First-principles data

Within r²SCAN, KAc2NbO6 (space group C2/m) is found to have an electrons per atom (filled shells, K 3p) of 5.9, a band centre from the valence band top (filled shells, K 3p) of -12.36 eV, an electrons per atom (filled shells, Ac 6d) of 1.1, a band centre from the valence band top (filled shells, Ac 6d) of -2.00 eV, an electrons per atom (filled shells, Ac 5f) of 0.4 and a band centre from the valence band top (filled shells, Ac 5f) of -1.36 eV.